Calculated properties

ZrCrB (P4/nmm), (001) surface, 13.4 Å film by DFT (r2SCAN) => density of states within about 0.2 eV of the Fermi level 0.614 states/eV per atom
In5N2P2Sb (I-4m2), (100) surface, 7.8 Å film by HISS => computed band gap 0.0 eV